Calculated properties

Q: What does r2SCAN give for an O atom (bonded to 3 Ga; 3.08 Å from the defect) (the lower in shift of 2 such) at interstitial H (charge -1; as a hydroxyl; nearest metals Ga at 2.4 Å, Ga at 2.6 Å, Ga at 2.6 Å, Ga at 2.7 Å and Ga at 2.8 Å) in Ga2O3 in the amorphous phase (remark: not checked against measurements; a learned potential made the glass; metals trap two of the electrons; includes a lasting rearrangement of the glass; without the cell's charged background, about 0.2 eV higher per unit of positive charge; with the core hole its sign may differ)?
A: The initial-state chemical shift of the O 1s binding energy from its mean in the defect-free film is -0.83 eV and the initial-state contribution to the O 1s binding energy shift, referenced to the same atom with no defect present is -0.63 eV.

Q: What does r2SCAN give for an O atom (bonded to 1 Ga and 3 Zn; to 1 Ga and 2 Zn without the defect; 3.49 Å from the defect) at interstitial H (charge -1; as a hydroxyl; nearest metals Zn at 2.4 Å, Zn at 2.5 Å, Zn at 2.5 Å, Zn at 2.6 Å and Ga at 2.8 Å) in amorphous gallium-zinc oxide (1:5 Ga:Zn) (remark: not checked against measurements; a learned potential made the glass; metals trap two of the electrons, and in HSE06 such forms are almost never as stable as charge +1; includes a lasting rearrangement of the glass; without the cell's charged background, about 0.2 eV higher per unit of positive charge; with the core hole its sign may differ)?
A: The initial-state chemical shift of the O 1s binding energy from its mean in the defect-free film is 0.34 eV and the initial-state contribution to the O 1s binding energy shift, referenced to the same atom with no defect present is 0.44 eV.

Q: What does r2SCAN give for an O atom (bonded to 3 In and 1 Ga; 3.07 Å from the defect) at an O vacancy (charge 0; the missing O was bonded to 2 In and 1 Ga; nearest metals Ga at 1.6 Å, In at 1.9 Å, In at 2.6 Å, Ga at 3.1 Å and In at 3.6 Å) in amorphous indium-gallium oxide (2:1 In:Ga) (remark: not checked against measurements; a learned potential made the glass; with the core hole its sign may differ)?
A: The initial-state chemical shift of the O 1s binding energy from its mean in the defect-free film is 0.09 eV and the initial-state contribution to the O 1s binding energy shift, referenced to the same atom with no defect present is 0.14 eV.

Task: estimate the r2SCAN result for an O atom (bonded to 3 In and 1 Zn; 3.16 Å from the defect) at interstitial H (charge -1; as H on metal; nearest metals Ga at 1.6 Å, In at 2.0 Å, Zn at 3.0 Å, Ga at 3.1 Å and In at 3.5 Å) in amorphous indium gallium zinc oxide with an atomic ratio of In:Ga:Zn = 2:3:1 (remark: not checked against measurements; a learned potential made the glass; usually not the lowest form at this charge; includes a lasting rearrangement of the glass; without the cell's charged background, about 0.2 eV higher per unit of positive charge; with the core hole its sign may differ).
Answer: initial-state chemical shift of the O 1s binding energy from its mean in the defect-free film -0.22 eV and initial-state contribution to the O 1s binding energy shift, referenced to the same atom with no defect present 0.13 eV

Q: What does r2SCAN give for an O atom (bonded to 1 In and 2 Ga; 3.85 Å from the defect) at an O vacancy holding one H (charge -1; as H on metal; the missing O was bonded to 4 Ga; nearest metals Ga at 1.4 Å, Ga at 1.8 Å, Ga at 2.3 Å, Ga at 2.5 Å and Ga at 3.3 Å) in amorphous In-Ga oxide (In:Ga = 1:5) (remark: not checked against measurements; a learned potential made the glass; it may ionize in a larger cell; metals trap two of the electrons, and in HSE06 such forms are almost never as stable as charge +1; without the cell's charged background, about 0.2 eV higher per unit of positive charge; with the core hole its sign may differ)?
A: The initial-state chemical shift of the O 1s binding energy from its mean in the defect-free film is 0.57 eV and the initial-state contribution to the O 1s binding energy shift, referenced to the same atom with no defect present is -0.10 eV.

Task: estimate the r2SCAN result for an O atom (bonded to 3 Ga; 2.86 Å from the defect) at an O vacancy holding two H (charge 0; as two H on metals; the missing O was bonded to 3 Ga; nearest metals Ga at 1.8 Å, Ga at 2.1 Å, Ga at 2.2 Å, Ga at 3.1 Å and Zn at 3.4 Å) in amorphous Ga-Zn oxide (Ga:Zn = 5:1) (remark: not checked against measurements; a learned potential made the glass; with the core hole its sign may differ).
Answer: initial-state chemical shift of the O 1s binding energy from its mean in the defect-free film -0.11 eV and initial-state contribution to the O 1s binding energy shift, referenced to the same atom with no defect present 0.18 eV

Task: estimate the r2SCAN result for an O atom (bonded to 1 In, 1 Ga and 1 Zn; 2.46 Å from the defect) at an O vacancy (charge +2; the missing O was bonded to 1 In, 2 Ga and 1 Zn; nearest metals In at 2.3 Å, Ga at 2.3 Å, Ga at 2.4 Å, Zn at 2.9 Å and Ga at 3.0 Å) in amorphous indium gallium zinc oxide with an atomic ratio of In:Ga:Zn = 3:2:1 (remark: not checked against measurements; a learned potential made the glass; without the cell's charged background, about 0.2 eV higher per unit of positive charge; with the core hole its sign may differ).
Answer: initial-state chemical shift of the O 1s binding energy from its mean in the defect-free film 0.03 eV and initial-state contribution to the O 1s binding energy shift, referenced to the same atom with no defect present 0.21 eV

Task: estimate the r2SCAN result for an O atom (bonded to 3 In and 1 Zn; 3.48 Å from the defect) at interstitial H (charge -1; as a hydroxyl; nearest metals Zn at 2.6 Å, In at 2.7 Å, Ga at 2.8 Å, In at 2.9 Å and In at 2.9 Å) in amorphous In-Ga-Zn oxide (In:Ga:Zn = 5:1:6) (remark: not checked against measurements; a learned potential made the glass; it may ionize in a larger cell; metals trap two of the electrons, and in HSE06 such forms are almost never as stable as charge +1; without the cell's charged background, about 0.2 eV higher per unit of positive charge; with the core hole its sign may differ).
Answer: initial-state chemical shift of the O 1s binding energy from its mean in the defect-free film 0.50 eV and initial-state contribution to the O 1s binding energy shift, referenced to the same atom with no defect present 0.54 eV

Task: estimate the r2SCAN result for an O vacancy holding one H (charge +1) in amorphous indium-zinc oxide (1:1 In:Zn) (remark: not checked against measurements; a learned potential made the glass; without the cell's charged background, about 0.2 eV higher per unit of positive charge; with the core hole its sign may differ; some sites aren't minima in HSE06; some sites include a lasting rearrangement of the glass).
Answer: initial-state O 1s binding energy shift (averaged over O atoms within 4 Å of the defect, relative to the same atoms in the defect-free structure, mean of 21 sites) 0.09 eV, initial-state O 1s BE shift (avg. over O within 4 Å of the defect vs. same atoms without it, min. of 21 sites) -0.04 eV and ΔBE(O 1s) (initial state, with defect minus without for the same atoms, mean over O at r ≤ 4 Å from the defect, max over 21 sites) 0.19 eV

Q: What does r2SCAN give for an O atom (bonded to 2 In and 1 Ga; 3.80 Å from the defect) at interstitial H (charge -1; as a hydroxyl; nearest metals Ga at 2.4 Å, In at 2.4 Å, In at 2.5 Å, In at 2.7 Å and In at 3.5 Å) in amorphous indium-gallium oxide (3:1 In:Ga) (remark: not checked against measurements; a learned potential made the glass; metals trap two of the electrons, and in HSE06 such forms are almost never as stable as charge +1; includes a lasting rearrangement of the glass; without the cell's charged background, about 0.2 eV higher per unit of positive charge; with the core hole its sign may differ)?
A: The initial-state chemical shift of the O 1s binding energy from its mean in the defect-free film is -0.43 eV and the initial-state contribution to the O 1s binding energy shift, referenced to the same atom with no defect present is -0.07 eV.

Q: What does r2SCAN give for an O atom (bonded to 2 Ga and 1 Zn; 2.94 Å from the defect) at interstitial H (charge -1; as H on metal; nearest metals Zn at 1.7 Å, Ga at 1.8 Å, In at 2.6 Å, Ga at 3.0 Å and Zn at 3.0 Å) in amorphous indium gallium zinc oxide with an atomic ratio of In:Ga:Zn = 2:1:3 (remark: not checked against measurements; a learned potential made the glass; usually not the lowest form at this charge; without the cell's charged background, about 0.2 eV higher per unit of positive charge; with the core hole its sign may differ)?
A: The initial-state chemical shift of the O 1s binding energy from its mean in the defect-free film is 0.32 eV and the initial-state contribution to the O 1s binding energy shift, referenced to the same atom with no defect present is -0.02 eV.

Q: What does r2SCAN give for an O atom (bonded to 2 Ga and 2 Zn; 2.73 Å from the defect) at an O vacancy (charge +2; the missing O was bonded to 3 Ga; nearest metals Ga at 2.7 Å, Ga at 2.7 Å, Ga at 3.3 Å, Zn at 3.3 Å and Ga at 3.3 Å) in amorphous Ga-Zn oxide (Ga:Zn = 2:1) (remark: not checked against measurements; a learned potential made the glass; without the cell's charged background, about 0.2 eV higher per unit of positive charge; with the core hole its sign may differ)?
A: The initial-state chemical shift of the O 1s binding energy from its mean in the defect-free film is 0.27 eV and the initial-state contribution to the O 1s binding energy shift, referenced to the same atom with no defect present is 0.41 eV.

Task: estimate the r2SCAN result for an O atom (bonded to 3 In; 2.57 Å from the defect) at an O vacancy holding two H (charge 0; as two H on metals; the missing O was bonded to 3 In and 1 Ga; nearest metals Ga at 1.8 Å, In at 2.3 Å, In at 2.4 Å, In at 2.5 Å and In at 3.6 Å) in amorphous In-Ga-Zn oxide (In:Ga:Zn = 10:1:1) (remark: not checked against measurements; a learned potential made the glass; includes a lasting rearrangement of the glass; with the core hole its sign may differ).
Answer: initial-state chemical shift of the O 1s binding energy from its mean in the defect-free film -0.19 eV and initial-state contribution to the O 1s binding energy shift, referenced to the same atom with no defect present -0.02 eV

Task: estimate the r2SCAN result for an O atom (bonded to 2 Ga and 1 Zn; 2.87 Å from the defect) at interstitial H (charge +1; as a hydroxyl; nearest metals Ga at 2.3 Å, Ga at 2.6 Å, In at 2.8 Å, Zn at 2.9 Å and In at 3.0 Å) in a-InGaZnO4 model prepared by cooling at 3 K/ps (remark: not checked against measurements; a learned potential made the glass; includes a lasting rearrangement of the glass; without the cell's charged background, about 0.2 eV higher per unit of positive charge; with the core hole its sign may differ).
Answer: initial-state chemical shift of the O 1s binding energy from its mean in the defect-free film -0.26 eV and initial-state contribution to the O 1s binding energy shift, referenced to the same atom with no defect present -0.65 eV

Q: What does r2SCAN give for an O atom (bonded to 2 In and 1 Ga; 1.60 Å from the defect) at interstitial H (charge +1; as a hydroxyl; nearest metals Ga at 2.3 Å, Ga at 2.5 Å, In at 2.7 Å, In at 2.8 Å and Ga at 3.3 Å) in amorphous indium-gallium oxide (1:1 In:Ga) (remark: not checked against measurements; a learned potential made the glass; includes a lasting rearrangement of the glass; without the cell's charged background, about 0.2 eV higher per unit of positive charge; with the core hole its sign may differ)?
A: The initial-state chemical shift of the O 1s binding energy from its mean in the defect-free film is 0.26 eV and the initial-state contribution to the O 1s binding energy shift, referenced to the same atom with no defect present is 0.42 eV.

Task: estimate the r2SCAN result for an O atom (bonded to 1 In and 3 Zn; 2.74 Å from the defect) at an O vacancy holding one H (charge -1; as H on metal; the missing O was bonded to 1 In and 3 Zn; nearest metals In at 1.7 Å, Zn at 1.9 Å, Zn at 2.0 Å, Zn at 2.2 Å and Zn at 3.1 Å) in amorphous indium-zinc oxide (1:3 In:Zn) (remark: not checked against measurements; a learned potential made the glass; it may ionize in a larger cell; metals trap two of the electrons, and in HSE06 such forms are almost never as stable as charge +1; without the cell's charged background, about 0.2 eV higher per unit of positive charge; with the core hole its sign may differ).
Answer: initial-state chemical shift of the O 1s binding energy from its mean in the defect-free film -0.14 eV and initial-state contribution to the O 1s binding energy shift, referenced to the same atom with no defect present -0.18 eV

Task: estimate the r2SCAN result for an O atom (bonded to 1 In and 2 Ga; 3.46 Å from the defect) at an O vacancy holding one H (charge -1; as H on metal; the missing O was bonded to 2 Ga and 1 Zn; nearest metals Ga at 1.3 Å, Ga at 1.7 Å, Zn at 2.1 Å, Ga at 3.0 Å and Ga at 3.5 Å) in amorphous indium gallium zinc oxide with an atomic ratio of In:Ga:Zn = 1:4:1 (remark: not checked against measurements; a learned potential made the glass; metals trap two of the electrons, and in HSE06 such forms are almost never as stable as charge +1; without the cell's charged background, about 0.2 eV higher per unit of positive charge; with the core hole its sign may differ).
Answer: initial-state chemical shift of the O 1s binding energy from its mean in the defect-free film 0.01 eV and initial-state contribution to the O 1s binding energy shift, referenced to the same atom with no defect present -0.30 eV

Task: estimate the r2SCAN result for an O atom (bonded to 1 In, 1 Ga and 1 Zn; 3.61 Å from the defect) at an O vacancy (charge 0; the missing O was bonded to 3 In; nearest metals In at 1.9 Å, In at 1.9 Å, In at 2.3 Å, Zn at 3.5 Å and Zn at 3.5 Å) in amorphous In-Ga-Zn oxide (In:Ga:Zn = 3:1:2) (remark: not checked against measurements; a learned potential made the glass; with the core hole its sign may differ).
Answer: initial-state chemical shift of the O 1s binding energy from its mean in the defect-free film -0.38 eV and initial-state contribution to the O 1s binding energy shift, referenced to the same atom with no defect present -0.09 eV

Task: estimate the r2SCAN result for an O atom (bonded to 2 In and 2 Zn; 2.71 Å from the defect) at an O vacancy with one H 4.2 Å away (charge -1; as H on metal; the missing O was bonded to 2 In and 2 Zn; the metals nearest to the vacant site are In at 1.6 Å, Zn at 2.0 Å, Zn at 2.5 Å, In at 3.1 Å and Zn at 3.3 Å) in amorphous In-Zn oxide (In:Zn = 1:2) (remark: not checked against measurements; a learned potential made the glass; it may ionize in a larger cell; metals trap two of the electrons, and in HSE06 such forms are almost never as stable as charge +1; without the cell's charged background, about 0.2 eV higher per unit of positive charge; with the core hole its sign may differ).
Answer: initial-state chemical shift of the O 1s binding energy from its mean in the defect-free film 0.45 eV and initial-state contribution to the O 1s binding energy shift, referenced to the same atom with no defect present 0.13 eV

Task: estimate the r2SCAN result for an O atom (bonded to 1 In, 1 Ga and 2 Zn; 3.10 Å from the defect) at an O vacancy (charge +2; the missing O was bonded to 1 In, 2 Ga and 1 Zn; nearest metals Ga at 2.1 Å, Ga at 2.3 Å, In at 2.7 Å, Ga at 3.0 Å and Zn at 3.0 Å) in amorphous indium gallium zinc oxide with an atomic ratio of In:Ga:Zn = 2:1:1 (remark: not checked against measurements; a learned potential made the glass; includes a lasting rearrangement of the glass; without the cell's charged background, about 0.2 eV higher per unit of positive charge; with the core hole its sign may differ).
Answer: initial-state chemical shift of the O 1s binding energy from its mean in the defect-free film 0.24 eV and initial-state contribution to the O 1s binding energy shift, referenced to the same atom with no defect present 0.33 eV

Task: estimate the r2SCAN result for an O atom (bonded to 1 Ga and 2 Zn; 2.93 Å from the defect) at an O vacancy holding two H (charge +2; as one H on metal and a hydroxyl; the missing O was bonded to 1 In, 1 Ga and 1 Zn; nearest metals Zn at 1.9 Å, Ga at 2.1 Å, In at 2.9 Å, Ga at 3.3 Å and Ga at 3.3 Å) in amorphous indium gallium zinc oxide with an atomic ratio of In:Ga:Zn = 1:2:1 (remark: not checked against measurements; a learned potential made the glass; without the cell's charged background, about 0.2 eV higher per unit of positive charge; with the core hole its sign may differ).
Answer: initial-state chemical shift of the O 1s binding energy from its mean in the defect-free film 0.05 eV and initial-state contribution to the O 1s binding energy shift, referenced to the same atom with no defect present 0.41 eV

Task: estimate the r2SCAN result for an O atom (bonded to 1 In, 1 Ga and 1 Zn; 3.88 Å from the defect) at interstitial H (charge +1; as a hydroxyl; nearest metals Zn at 2.5 Å, Ga at 2.7 Å, In at 2.8 Å, Zn at 3.0 Å and Zn at 3.1 Å) in amorphous indium gallium zinc oxide with an atomic ratio of In:Ga:Zn = 1:3:6 (remark: not checked against measurements; a learned potential made the glass; without the cell's charged background, about 0.2 eV higher per unit of positive charge; with the core hole its sign may differ).
Answer: initial-state chemical shift of the O 1s binding energy from its mean in the defect-free film 0.37 eV and initial-state contribution to the O 1s binding energy shift, referenced to the same atom with no defect present 0.21 eV

Q: What does r2SCAN give for an O atom (bonded to 1 In, 2 Ga and 1 Zn; to 1 In and 2 Ga without the defect; 3.63 Å from the defect) at an O vacancy holding one H (charge -1; as H on metal; the missing O was bonded to 2 In and 2 Zn; nearest metals In at 1.6 Å, In at 2.0 Å, Zn at 2.1 Å, Zn at 3.2 Å and Zn at 3.5 Å) in amorphous indium gallium zinc oxide with an atomic ratio of In:Ga:Zn = 5:1:3 (remark: not checked against measurements; a learned potential made the glass; metals trap two of the electrons, and in HSE06 such forms are almost never as stable as charge +1; without the cell's charged background, about 0.2 eV higher per unit of positive charge; with the core hole its sign may differ)?
A: The initial-state chemical shift of the O 1s binding energy from its mean in the defect-free film is 0.01 eV and the initial-state contribution to the O 1s binding energy shift, referenced to the same atom with no defect present is 0.12 eV.

Task: estimate the r2SCAN result for an O atom (bonded to 2 In and 2 Ga; 2.90 Å from the defect) at an O vacancy holding two H (charge +2; as one H on metal and a hydroxyl; the missing O was bonded to 2 In and 1 Zn; nearest metals In at 1.8 Å, Zn at 2.5 Å, Zn at 2.7 Å, In at 2.8 Å and Zn at 3.2 Å) in amorphous indium gallium zinc oxide with an atomic ratio of In:Ga:Zn = 2:1:2 (remark: not checked against measurements; a learned potential made the glass; the structure isn't a minimum in HSE06; includes a lasting rearrangement of the glass; without the cell's charged background, about 0.2 eV higher per unit of positive charge; with the core hole its sign may differ).
Answer: initial-state chemical shift of the O 1s binding energy from its mean in the defect-free film 0.69 eV and initial-state contribution to the O 1s binding energy shift, referenced to the same atom with no defect present -0.10 eV

Q: What does r2SCAN give for an O atom (bonded to 2 Ga and 1 Zn; to 2 Ga and 2 Zn without the defect; 1.68 Å from the defect) at an O vacancy holding one H (charge -1; as H on metal; the missing O was bonded to 1 Ga and 2 Zn; nearest metals Zn at 1.5 Å, Zn at 2.1 Å, Ga at 2.7 Å, Ga at 2.9 Å and Ga at 3.4 Å) in amorphous Ga-Zn oxide (Ga:Zn = 1:1) (remark: not checked against measurements; a learned potential made the glass; metals trap two of the electrons; without the cell's charged background, about 0.2 eV higher per unit of positive charge; with the core hole its sign may differ)?
A: The initial-state chemical shift of the O 1s binding energy from its mean in the defect-free film is -0.35 eV and the initial-state contribution to the O 1s binding energy shift, referenced to the same atom with no defect present is -0.45 eV.

Task: estimate the r2SCAN result for an O atom (bonded to 2 In and 1 Ga; 3.97 Å from the defect) at an O vacancy (charge +2; the missing O was bonded to 1 In and 2 Ga; nearest metals Ga at 2.1 Å, In at 2.1 Å, Ga at 2.2 Å, Ga at 2.6 Å and Ga at 3.4 Å) in amorphous indium-gallium oxide (1:2 In:Ga) (remark: not checked against measurements; a learned potential made the glass; without the cell's charged background, about 0.2 eV higher per unit of positive charge; with the core hole its sign may differ).
Answer: initial-state chemical shift of the O 1s binding energy from its mean in the defect-free film -0.10 eV and initial-state contribution to the O 1s binding energy shift, referenced to the same atom with no defect present 0.34 eV

Task: estimate the r2SCAN result for an O atom (bonded to 4 Zn; 3.83 Å from the defect) at interstitial H (charge +1; as a hydroxyl; nearest metals Zn at 2.2 Å, Zn at 2.4 Å, Zn at 2.4 Å, Zn at 2.7 Å and In at 2.7 Å) in amorphous In-Zn oxide (In:Zn = 1:5) (remark: not checked against measurements; a learned potential made the glass; includes a lasting rearrangement of the glass; without the cell's charged background, about 0.2 eV higher per unit of positive charge; with the core hole its sign may differ).
Answer: initial-state chemical shift of the O 1s binding energy from its mean in the defect-free film -0.09 eV and initial-state contribution to the O 1s binding energy shift, referenced to the same atom with no defect present 0.16 eV

Task: estimate the r2SCAN result for an O atom (bonded to 4 In; 2.62 Å from the defect) at an O vacancy (charge +2; the missing O was bonded to 4 In; nearest metals In at 2.5 Å, In at 2.5 Å, In at 2.5 Å, In at 2.7 Å and In at 3.5 Å) in In2O3 in the amorphous phase (remark: not checked against measurements; a learned potential made the glass; without the cell's charged background, about 0.2 eV higher per unit of positive charge; with the core hole its sign may differ).
Answer: initial-state chemical shift of the O 1s binding energy from its mean in the defect-free film 0.32 eV and initial-state contribution to the O 1s binding energy shift, referenced to the same atom with no defect present 0.48 eV

Q: What does r2SCAN give for an O atom (bonded to 4 In; 3.06 Å from the defect) at interstitial H (charge -1; as H on metal; nearest metals In at 1.8 Å, In at 2.3 Å, In at 2.4 Å, In at 3.6 Å and In at 3.7 Å) in amorphous indium-zinc oxide (5:1 In:Zn) (remark: not checked against measurements; a learned potential made the glass; usually not the lowest form at this charge; includes a lasting rearrangement of the glass; without the cell's charged background, about 0.2 eV higher per unit of positive charge; with the core hole its sign may differ)?
A: The initial-state chemical shift of the O 1s binding energy from its mean in the defect-free film is 0.25 eV and the initial-state contribution to the O 1s binding energy shift, referenced to the same atom with no defect present is 0.24 eV.